r2SCAN+rVV10 gives In2Se3 (C2/m) a per-atom electron population of the occupied In(5s) states of 1.0, an occupied In 5s band center relative to the valence band maximum of -6.18 eV, a per-atom electron population of the occupied In(5p) states of 1.6, a per-atom electron population of the occupied Se(4p) states of 4.5 and an occupied Se 4p band center relative to the valence band maximum of -2.63 eV.
r2SCAN+rVV10 predicts that orthorhombic SrLaAgSe3 (Pnma) has a m*_DOS (electrons) of 1.0 m_e, an electron effective density of states (Nc) at room temperature of 2.5e+19 cm⁻³, a ΔE to next CB of 0.11 eV, an effective mass (holes) of 1.4 m_e, a mdh* of 1.8 m_e and an effective density of states in the valence band at room temperature of 6e+19 cm⁻³.